{"compound": "polar orthorhombic (Pca21) HfO2 with Al on 3.12% of the cation sites and Nb on 3.12% of the cation sites", "system": "stress-free, one quasi-random Hf30AlNbO64 cell, uniform polarization reversal with oxygen crossing the cation planes, through Pbcm", "method": "r2SCAN+rVV10", "mean anion shift relative to the cation sublattice [Å]": 0.712, "anion effective charge Z_eff averaged over its displacement [e]": -2.04}
{"compound": "HfO2, polar orthorhombic Pca21 structure, O sublattice 1.56% vacant with no charge compensation", "system": "(111) film at 0% biaxial strain, Hf32O63 cell, uniform polarization reversal with oxygen crossing the cation planes, through Pbcm", "method": "r2SCAN+rVV10", "mean anion shift relative to the cation sublattice [Å]": 0.690, "anion effective charge Z_eff averaged over its displacement [e]": -2.05}
{"compound": "polar orthorhombic (Pca21) HfO2 with Mg on 3.12% of the cation sites and compensating vacancies on 1.56% of the O sites", "system": "(111) film at +1% biaxial strain, one quasi-random Hf31MgO63 cell, uniform polarization reversal with oxygen crossing the cation planes, through Pbcm", "method": "r2SCAN+rVV10", "mean anion shift relative to the cation sublattice [Å]": 0.718, "anion effective charge Z_eff averaged over its displacement [e]": -2.02}
{"compound": "polar orthorhombic (Pca21) Hf0.5Zr0.5O2 with Sc on 6.25% of the cation sites and compensating vacancies on 1.56% of the O sites", "system": "film orientation (001), biaxial strain 0%, one Hf15Zr15Sc2O63 SQS, switching path: uniform, via Pbcm, oxygen through the cation planes", "method": "r2SCAN+rVV10", "mean anion shift relative to the cation sublattice [Å]": 0.703, "anion effective charge Z_eff averaged over its displacement [e]": -2.02}
{"compound": "charge-compensated Ga/Sc co-doped polar orthorhombic ZrO2 (Pca2_1) with Ga on 3.12% and Sc on 3.12% of cation sites and vacancies on 1.56% of O sites", "system": "stress-free cell, one SQS of composition Zr30GaScO63, uniform +P to -P reversal, polar ↔ spacer layers", "method": "r2SCAN+rVV10", "mean anion shift relative to the cation sublattice [Å]": 0.517, "anion effective charge Z_eff averaged over its displacement [e]": -1.97}
{"compound": "polar orthorhombic (Pca21) ZrO2 with Sn on 25% of the cation sites", "system": "stress-free, one quasi-random Zr24Sn8O64 cell, uniform polarization reversal with oxygen crossing the cation planes, through Pbcm", "method": "r2SCAN+rVV10", "mean anion shift relative to the cation sublattice [Å]": 0.838, "anion effective charge Z_eff averaged over its displacement [e]": -2.05}
{"compound": "HfO2:Ce in the polar orthorhombic phase at 12.5% cation substitution, the dopants filling adjacent (010) cation planes in turn", "system": "uniform switching with interconversion of polar and spacer layers, Hf28Ce4O64 supercell, no external stress", "method": "r2SCAN+rVV10", "mean anion shift relative to the cation sublattice [Å]": 0.531, "anion effective charge Z_eff averaged over its displacement [e]": -1.93}
{"compound": "Al-substituted polar orthorhombic HfO2 with Al on 6.25% of cation sites, having compensating vacancies on 1.56% and uncompensated vacancies on 1.56% of its O sites", "system": "stress-free cell, one SQS of composition Hf30Al2O62, uniform +P to -P reversal, polar ↔ spacer layers", "method": "r2SCAN+rVV10", "mean anion shift relative to the cation sublattice [Å]": 0.491, "anion effective charge Z_eff averaged over its displacement [e]": -1.96}
{"compound": "polar orthorhombic (Pca21) Hf0.5Zr0.5O2 with Ti on 6.25% of the cation sites", "system": "stress-free, one quasi-random Hf15Zr15Ti2O64 cell, uniform polarization reversal with oxygen crossing the cation planes, through Pbcm", "method": "r2SCAN+rVV10", "mean anion shift relative to the cation sublattice [Å]": 0.698, "anion effective charge Z_eff averaged over its displacement [e]": -2.03}
{"compound": "Ca-substituted polar orthorhombic ZrO2 with Ca on 3.12% of cation sites, having compensating vacancies on 1.56% and uncompensated vacancies on 1.56% of its O sites", "system": "0 GPa, one Zr31CaO62 quasirandom supercell, spatially uniform +P to −P switching, cross-plane oxygen motion through Pbcm", "method": "r2SCAN+rVV10", "mean anion shift relative to the cation sublattice [Å]": 0.716, "anion effective charge Z_eff averaged over its displacement [e]": -2.00}
{"compound": "wurtzite AlN containing 41.7 at.% lutetium relative to total cations", "system": "unstressed, one Al28Lu20N48 SQS, uniform polarity inversion across the flat-layer hexagonal state", "method": "r2SCAN+rVV10", "mean anion shift relative to the cation sublattice [Å]": 1.073, "anion effective charge Z_eff averaged over its displacement [e]": -3.02}
{"compound": "wurtzite GaN containing 16.7 at.% dysprosium relative to total cations", "system": "unstressed, one Ga40Dy8N48 SQS, uniform polarity inversion across the flat-layer hexagonal state", "method": "r2SCAN+rVV10", "mean anion shift relative to the cation sublattice [Å]": 1.242, "anion effective charge Z_eff averaged over its displacement [e]": -2.99}
{"compound": "polar orthorhombic (Pca21) HfO2 with Pb on 6.25% of the cation sites and compensating vacancies on 3.12% of the O sites", "system": "0 GPa, one Hf30Pb2O62 quasirandom supercell, spatially uniform +P to −P switching, cross-plane oxygen motion through Pbcm", "method": "r2SCAN+rVV10", "mean anion shift relative to the cation sublattice [Å]": 0.662, "anion effective charge Z_eff averaged over its displacement [e]": -2.10}
{"compound": "polar orthorhombic (Pca21) HfO2 with Al on 6.25% of the cation sites and compensating vacancies on 1.56% of the O sites", "system": "(111) film at 0% biaxial strain, one quasi-random Hf30Al2O63 cell, uniform polarization reversal with oxygen crossing the cation planes, through Pbcm", "method": "r2SCAN+rVV10", "mean anion shift relative to the cation sublattice [Å]": 0.742, "anion effective charge Z_eff averaged over its displacement [e]": -2.03}
{"compound": "Ce-substituted Pca2₁ HfO2, 6.25% of cation sites", "system": "Hf30Ce2O64 SQS (one configuration), (111) film strained biaxially by +1%, collective polarization reversal, o-t-o path", "method": "r2SCAN+rVV10", "mean anion shift relative to the cation sublattice [Å]": 0.542, "anion effective charge Z_eff averaged over its displacement [e]": -1.93}
{"compound": "wurtzite AlN containing 8.33 at.% ytterbium relative to total cations", "system": "unstressed, one Al44Yb4N48 SQS, uniform polarity inversion across the flat-layer hexagonal state", "method": "r2SCAN+rVV10", "mean anion shift relative to the cation sublattice [Å]": 1.159, "anion effective charge Z_eff averaged over its displacement [e]": -2.98}
{"compound": "Hf0.25Zr0.75O2, polar orthorhombic Pca21 structure, O sublattice 3.12% vacant with no charge compensation", "system": "0 GPa, one Zr24Hf8O62 quasirandom supercell, spatially uniform +P to −P switching, cross-plane oxygen motion through Pbcm", "method": "r2SCAN+rVV10", "mean anion shift relative to the cation sublattice [Å]": 0.693, "anion effective charge Z_eff averaged over its displacement [e]": -2.03}
{"compound": "polar orthorhombic (Pca21) ZrO2 with Y on 6.25% of the cation sites and compensating vacancies on 1.56% of the O sites", "system": "(001) film at -3% biaxial strain, one quasi-random Zr30Y2O63 cell, uniform polarization reversal with the polar and spacer layers swapping roles", "method": "r2SCAN+rVV10", "mean anion shift relative to the cation sublattice [Å]": 0.563, "anion effective charge Z_eff averaged over its displacement [e]": -2.08}
{"compound": "polar orthorhombic ZrO2 containing Ge on 3.12% of cation sites and uncompensated V_O on 3.12% of O sites", "system": "0 GPa, one Zr31GeO62 quasirandom supercell, spatially uniform +P to −P switching, cross-plane oxygen motion through Pbcm", "method": "r2SCAN+rVV10", "mean anion shift relative to the cation sublattice [Å]": 0.727, "anion effective charge Z_eff averaged over its displacement [e]": -2.06}
{"compound": "polar orthorhombic (Pca21) HfO2 with In on 12.5% of the cation sites and compensating vacancies on 3.12% of the O sites", "system": "0 GPa, one Hf28In4O62 quasirandom supercell, spatially uniform +P to −P switching, cross-plane oxygen motion through Pbcm", "method": "r2SCAN+rVV10", "mean anion shift relative to the cation sublattice [Å]": 0.735, "anion effective charge Z_eff averaged over its displacement [e]": -2.03}
{"compound": "polar orthorhombic (Pca21) ZrO2 with Mg on 3.12% of the cation sites and compensating vacancies on 1.56% of the O sites", "system": "Zr31MgO63 SQS (one configuration), (001) film strained biaxially by -1%, collective polarization reversal, o-t-o path", "method": "r2SCAN+rVV10", "mean anion shift relative to the cation sublattice [Å]": 0.555, "anion effective charge Z_eff averaged over its displacement [e]": -2.01}
{"compound": "AlN (wurtzite), La content 8.33% of all cation sites, La in alternate (0001) layers only", "system": "mechanically free, Al44La4N48 cell, homogeneous polarity inversion along the layered hexagonal pathway", "method": "r2SCAN+rVV10", "mean anion shift relative to the cation sublattice [Å]": 1.210, "anion effective charge Z_eff averaged over its displacement [e]": -2.95}
{"compound": "polar orthorhombic (Pca21) HfO2 with Sr on 3.12% of the cation sites and compensating vacancies on 1.56% of the O sites", "system": "Hf31SrO63 SQS (one configuration), (001) film strained biaxially by -3%, collective polarization reversal, o-t-o path", "method": "r2SCAN+rVV10", "mean anion shift relative to the cation sublattice [Å]": 0.561, "anion effective charge Z_eff averaged over its displacement [e]": -2.06}
{"compound": "polar orthorhombic (Pca21) Hf0.5Zr0.5O2 with Sc on 12.5% of the cation sites and compensating vacancies on 3.12% of the O sites", "system": "zero external stress, single Hf14Zr14Sc4O62 SQS cell, concerted ferroelectric switching via tetragonal geometry", "method": "r2SCAN+rVV10", "mean anion shift relative to the cation sublattice [Å]": 0.457, "anion effective charge Z_eff averaged over its displacement [e]": -1.96}